DFT results

1. bare Ru(0001), surface Ru atom (bonded to 9 Ru, and to N of the adsorbate; 0.1 Å above the adsorbate-free surface's top heavy atom; one of 2 alike) beside the adsorbed product of the step NH2* → NH* + H* (earlier: NH2 is adsorbed alone), coverage 0.99 per nm²: r²SCAN on r²SCAN+rVV10 geometries (remark: the product may have lower forms) Bader effective charge of ruthenium in the ground state 0.17 e, atoms-in-molecules (AIM) charge on Ru with the core vacancy present and its charge counted -0.14 e